formula & symmetry & system & method & remark & result \\
\hline
hydroxylated monoclinic HfO2(-111), with 2.3 terminal OH, 2.3 bridging OH and 2.3 H2O per nm² & - & surface Hf atom (bonded to 6 O, and to N of the adsorbate; 1.9 Å below the adsorbate-free surface's top heavy atom) beside the adsorbed product of the step O-H* + Zr(NMe2)4 → O-Zr(NMe2)3* + HNMe2, coverage 0.76 per nm² & HSE06 ΔSCF on r2SCAN+rVV10 geometries & its lab check passed, but had no case like this; the product may have lower forms; less sure for a transition metal in a compound & hafnium 4f7/2 core-electron binding energy shift (ΔCEBE) from the same level in the substrate 0.31 eV \\
hydroxylated α-cristobalite SiO$_2$(101) (4.9 OH/nm², single silanols) & - & etch step (*O)3Si(NH2) + HCl(g) → (*O)2SiCl(NH2) + *OH (HCl breaking the Si-O back bond), 1.63 nm² cell & rev-vdW-DF2//r2SCAN+rVV10 & r2SCAN+rVV10 missed its lab check on barriers; a higher saddle may lie on the way; a proton is already shared or passed in the adsorbed state & activation energy E$_a$ with respect to the adsorbed reactant state 1.88 eV; E$_a$,overall (largest value of later-state energy minus earlier-state energy) 1.88 eV \\
HfCp(NH)Cl2 adsorbed on Hf/N-terminated HfN(100) & - & - & optB88-vdW//rev-vdW-DF2 & the same calculation in rev-vdW-DF2 missed its lab check & energy of formation from Hf(s), CH$_4$(g), HCl(g), NH$_3$(g) and H$_2$(g) -2.58 eV \\
cation–anion co-doped tetragonal Hf$_{0.5}$Zr$_{0.5}$O$_2$ (P42/nmc) with Al on 3.12% of cation sites and H on 1.56% of anion sites & - & stress-free, one quasi-random Zr16Hf15AlO63H cell & LDA & not checked against measurements & calculated band gap (counting any defect levels) 4.05 eV \\
homogeneous gas reaction in which ZrCl$_4$ and BBr$_3$ swap ligands to yield ZrBrCl$_3$ and BBr$_2$Cl & - & - & PBE0-D3(BJ)//ωB97X-D3(BJ) & not checked against measurements & relative enthalpy ΔH of the singlet TS in step 2 of 2 at 298 K (separated reactants as zero) -9.2 kJ mol⁻¹ \\
HfSiO$_4$ & #141 & substitutional Ni on the Hf site (NiHf), net spin 2 μB at charge -2 and 1 μB at charge -3 & HSE06 & - & configuration coordinate displacement ΔQ for the -2/-3 transition 2.99 amu^½ Å; peak atomic displacement for the -2/-3 charge-state pair 0.32 Å \\
HI* decomposition into H* + I* on nickel/silicon-terminated NiSi(111) with 6.0 I per nm² already adsorbed & - & 1.16 nm² cell & r2SCAN+rVV10//rev-vdW-DF2 & the same calculation in rev-vdW-DF2 missed its lab check on clean surfaces' barriers & E$_a$,app (from the gas-phase reactant) 0.42 eV \\
perovskite BaTiO3 with 1 In for Ti and 1 interstitial H in 8 formula units & - & lowest arrangement found, stress-free, space group P1 & PBEsol & not checked against measurements & calculated band gap 2.36 eV \\
transfer of a (CH$_3$)$_3$CN ligand from adsorbed Mo((CH$_3$)$_3$CN)2(N(CH$_3$)$_2$)2 to the Mo(110) surface, giving Mo((CH$_3$)$_3$CN)(N(CH$_3$)$_2$)2* + (CH$_3$)$_3$CN*, with 11.4 Si atoms per nm² already adsorbed & - & 1.75 nm² cell & harmonic transition-state theory on RPBE//rev-vdW-DF2 & the surface itself rearranges; may be too fast, as any rise to the separated fragments isn't counted; the reactant is unbound in this method, so this means little & log10 of the forward rate constant in s⁻¹ at 200 °C 3.6; log10 of the forward rate constant in s⁻¹ at 300 °C 5.3; log10 of the forward rate constant in s⁻¹ at 400 °C 6.5 \\
reaction Co(Me-amd)2* → Co(CH3NC(CH3)NCH2)(Me-amd)* + H* on Co/Si-terminated CoSi2(110) & - & Me-amd: N,N'-dimethylacetamidinate & r2SCAN+rVV10//rev-vdW-DF2 & this method puts whole depositions too far uphill; may be bound too weakly, as this method favours another spin & reaction energy relative to isolated adsorbed species, without coadsorbate interactions -0.44 eV \\
Ti$_2$CN & #141 & Cl hopping between interstitial positions, at rest Cl takes a site of C and pushes that atom out & r2SCAN+rVV10 on rescaled r2SCAN geometries & not checked against measurements; the lowest interstitial has a host atom off its site, which may take a high barrier to reach; in the undisturbed crystal it would dissolve less, bind to vacancies much more strongly and perhaps move faster; the small cell strains the interstitial, raising its energy; the small cell strains the saddle, raising its energy; a lower path may have been missed; reaching this path from the most stable site may cost more & activation barrier for 3D migration neglecting zero-point vibrational energy 4.31 eV; 3D diffusion barrier with r2SCAN zero-point correction 4.30 eV \\
gaseous BFI & - & name: fluoroiodoboron & G0W0@ωB97X-D3(BJ)//ωB97X-D3(BJ) & not checked against measurements & IE of occupied level 7, numbered from the top with degenerate levels merged 17.4 eV; IE of occupied level 8, numbered from the top with degenerate levels merged 17.7 eV; IE of occupied level 9, numbered from the top with degenerate levels merged 20.1 eV; IE of occupied level 10, numbered from the top with degenerate levels merged 22.1 eV; IE of occupied level 11, numbered from the top with degenerate levels merged 39.1 eV \\
thermal ALD of CuAl2 on Al/Cu-terminated θ-CuAl2(101) from Cu(hfac)(vtms), then AlH3(N(CH3)3) & - & doses: 10 Pa for 2 s then 100 Pa for 10 s, with 5 s purges, hfac: hexafluoroacetylacetonate, vtms: vinyltrimethylsilane, SiC5H12 & a mean-field microkinetic model on rev-vdW-DF2 (worse than guessing on published processes) & this model missed its lab check; the precursor already loosens a ligand as it lands; the model has no sink for the precursor's carbon, so any that stays limits growth; some by-products' volatility is assumed; saturation is unsure, as dense layers rebuild the surface; the cycles deposit an excess of the co-reactant's metal, with solid Al2O3 favoured; the co-reactant alone keeps depositing its own metal & net Al deposition per ALD cycle at 100 °C 510 atoms/nm²; net Cu deposition per ALD cycle at 100 °C 0.00 atoms/nm² \\
amorphous multicomponent oxide with In, Ga and Zn cations in a mole ratio of 4:1:1 & - & In atom (bonded to 6 O at 2.12 to 2.29 Å), defect-free, quenched sample 7 & r2SCAN & such values missed their lab check, which had only other elements; a learned potential made the glass & ¹¹⁵In quadrupole coupling C_Q (eQV_zz/h) -183 MHz; EFG asymmetry parameter η 0.63 \\
MgO & - & substitutional Cr on the Mg site (CrMg), net spin 3 μB at charge +1 and 4 μB at charge 0 & DD-r2SCAN & - & configuration coordinate displacement ΔQ for the +1/0 transition 1.63 amu^½ Å; peak atomic displacement for the +1/0 charge-state pair 0.22 Å \\
Ir & #225 & Mn_Ir-C_i pair, 108-site supercell, 3.37 Å apart, sharing 3 host neighbours, C beside 6 Ir & r2SCAN & not checked against measurements & E$_b$ (positive if bound) 0.171 eV \\
dimerized Si(100) (2×1) with a single Br chemisorbed on every dimer atom & - & one impact of a neutral 25 eV Xe atom, incident along the normal, aimed at a point 0.1 Å from the highest Si atom, on a line that passes 0.77 Å from Br 2.1 Å above the top and 0.10 Å from Si at the top, slab at 0 K, at the moment of the greatest force on the projectile & r2SCAN molecular dynamics & one trajectory, not a mean & total force on the impinging particle 25.0 eV/Å; projectile distance to the closest bromine atom 2.03 Å; projectile depth below the topmost host atom (negative if above) -3.60 Å; projectile KE 9.59 eV \\
hydroxylated (-111) surface of monoclinic ZrO$_2$ with 4.5 bridging OH groups per nm² & - & surface Zr atom (bonded to 6 O, and to N of the adsorbate; 1.5 Å below the adsorbate-free surface's top heavy atom) beside intact adsorbed SiH(NMe2)3, coverage 0.75 per nm² & HSE06 ΔSCF on r2SCAN+rVV10 geometries & its lab check passed, but had no case like this; a bond of the surface opens; less sure for a transition metal in a compound & zirconium 3d5/2 core-electron binding energy shift (ΔCEBE) from the same level in the substrate -0.18 eV \\
amorphous gallium zinc oxide with an atomic Ga:Zn ratio of 1:1 & - & Ga atom (bonded to 4 O; 3.27 Å from the defect) at interstitial H (charge -1; as a hydroxyl; nearest metals Zn at 2.5 Å, Zn at 2.6 Å, Zn at 3.0 Å, Ga at 3.0 Å and Zn at 3.2 Å) & r2SCAN & not checked against measurements; a learned potential made the glass; metals trap two of the electrons; without the cell's charged background, about 0.2 eV higher per unit of positive charge; with the core hole its sign may differ & Ga 1s XPS binding energy shift (initial-state approximation) referenced to the mean of all Ga sites in the defect-free film 0.46 eV; initial-state Ga 1s core-level binding energy shift relative to the same atom in the defect-free structure -0.06 eV \\
ordered Hf$_{0.5}$Zr$_{0.5}$O$_2$ & #7 & Ti–H complex (Ti$_{Hf}$–H$_{i}$), polar orthorhombic phase, Hf and Zr in alternate (001) planes, charge 0, spin 1/2, about C1 symmetry, nucleus: Zr with 7 O at 2.04 to 2.26 Å, 3.33 Å from the atom with the most spin & PBEsol on HSE06 geometries & hardly checked against measurements for such a metal; the isotropic part lacks core polarization & b(⁹¹Zr) (axial hf coupling, A∥ = a + 2b) -0.10 MHz \\
α-phase Al$_2$O$_3$(0001), bare before modification, O replaced by 2 Cl, 5.1 per nm² & - & recoil ejection of AlCl from the surface, kick along the outward normal to the group fragment of 1 Al and 1 Cl as a whole with ligands that it shared with its neighbours, which has 2 Al-O, 2 Al-Cl and 1 Cl-Al bonds to the surface and whose Al lies 4.32 Å below the highest atom, 1.37 nm² cell at 0 K & r2SCAN & - & mean d_Al-O to the surface prior to the kick 1.81 Å; mean d_Al-Cl to the surface prior to the kick 2.33 Å; chlorine–aluminum bond length to the surface before the kick 2.43 Å; pre-kick Al-Cl bond length in the group 2.17 Å; net Bader charge on the group before the kick 1.64 e; Bader partial charge on the recoil aluminum atom before it is kicked 2.44 e \\
monolayer HfSSe on monolayer SnS$_2$, Se-Hf-S from the bottom, in AbC BcA stacking & - & sites lettered from the bottom, anions in capitals, strained to a common lattice & optB86b-vdW & not checked against measurements; sensitive to the choice of valence shells & relative stacking energy (AbC AbC taken as zero) 16.45 meV per unit cell; spacing of the atomic planes bounding the van der Waals gap 3.080 Å \\
S-decorated V_N near the interface between SiO$_2$ and the polar GaN surfaces & - & 1.3 Å into the GaN from interface 1, the Ga face, (0001), of GaN against SiO2 & HSE06 & one site in one model; this method missed its lab check & isotropic 69Ga hyperfine splitting constant of the atom bearing the most spin density, in the 0 charge state 4554.2 MHz \\
bare diamond(100) with symmetric dimers (2×1) & - & etch step CF4(g) → CF3 (on 1 C) + F (on 1 C) (CF4 breaking its C-F bond), 1.01 nm² cell & r2SCAN+rVV10 & r2SCAN+rVV10's magnetism here may be an artefact; charges from the smooth valence density & q$_{Bader}$(TS) summed over the atoms from the gas -0.28 e \\
CoSi & #198 & freestanding 1.75-nm-thick (100)-oriented thin film, 32 atomic layers, both faces Co/Si-terminated and cut 0.87 Å above the next Co/Si layer, with 5.2 H atoms/nm² adsorbed in an ordered layer on the top face & r2SCAN & not checked against measurements; magnetic here, unlike the bulk, perhaps spuriously & adsorption energy per H atom relative to ½ H$_2$ (negative = bound, no ZPE) -0.34 eV \\
gas-phase dissociative ionization e⁻ + NbF4(NHtBu) → NbF4 + NHtBu⁺ (rearranged) + 2 e⁻ & - & - & PBE0-D3(BJ)//ωB97X-D3(BJ) & not checked against measurements & reaction threshold energy from thermochemistry at 0 K 8.17 eV \\
gas-phase silylation Ir(hfac)(CO)2 + Si2H6 → Ir(SiH3)(CO)2 + SiH3OC(CF3)(CHC(CF3)(O)) & - & hfac: hexafluoroacetylacetonate & ωB97M-V//ωB97X-D3(BJ) & not checked against measurements & relative enthalpy ΔH of the singlet TS in step 2 of 2 at 298 K (separated reactants as zero) 51.1 kJ mol⁻¹ \\
Si$_3$N$_4$ on the polar planes of GaN & - & added O atom (bonded to 1 H at 0.96 Å and 1 Si at 1.64 Å with an angle of 122°; 1.2 Å into the amorphous Si3N4 from the interface at the N face (000-1) of GaN) at a Si dangling bond (backed by three N) with added OH (charge 0; 1.4 Å into the amorphous Si3N4 from the interface at the N face (000-1) of GaN) in a stack & PBEsol ΔSCF on HSE06 geometries & atoms' shifts narrowly missed their lab check; one small model of the interface & O 1s BE referenced to the GaN VBM (calibrated to a single experimental peak) 530.62 eV \\
transition state in the aqueous cleavage of the Si-H bond of SiH(CH3)2-H (a cluster model of hydrogen-rich SiC or SiCO) by water & - & 3 further explicit waters, in pure water, direct path with no adduct; at this point: Si-O forms, Si-H breaks and 4 H transfers & ωB97M-V/SMD//B3LYP-D4 & - & Wiberg bond index of the Si–H bond to the leaving group 0.54; intrinsic atomic orbital (IAO) charge on the Si center 1.15 e; charge of the departing H atom in the intrinsic atomic orbital basis -0.35 e; Wiberg index for the partially formed Si-O bond 0.45 \\
bare RuAl(110) & - & ordered monolayer of the alkyne C8H6 (R-C≡CH → RCC* + ½ H2, R = phenyl) & BEEF-vdW on rev-vdW-DF2 geometries & not checked against measurements; r2SCAN+rVV10's magnetism here may be an artefact; a small difference, which magnifies errors & differential reaction energy per molecule from 3.19 to 3.99 molecules/nm² (negative = favorable) -2.5 eV \\
TiSi2 & Cmcm & Pt migration by the vacancy mechanism, on Si's site, paired with a vacancy of Si, axes a < c < b & PBEsol on r2SCAN geometries & the same calculation in r2SCAN missed its lab check & activation energy of diffusion at a fixed vacancy concentration 1.51 eV \\
amorphous multicomponent oxide with In, Ga and Zn cations in a mole ratio of 2:1:1 & - & O atom (bonded to 1 In, 1 Ga and 1 Zn; 3.94 Å from the defect) at an O vacancy (charge +2; the missing O was bonded to 1 In and 2 Ga; nearest metals Ga at 1.7 Å, Ga at 2.2 Å, In at 2.3 Å, Zn at 3.1 Å and In at 3.3 Å) & r2SCAN & not checked against measurements; a learned potential made the glass; includes a lasting rearrangement of the glass; without the cell's charged background, about 0.2 eV higher per unit of positive charge; with the core hole its sign may differ & O 1s XPS binding energy shift (initial-state approximation) referenced to the mean of all O sites in the defect-free film -0.09 eV; initial-state O 1s core-level binding energy shift relative to the same atom in the defect-free structure 0.30 eV \\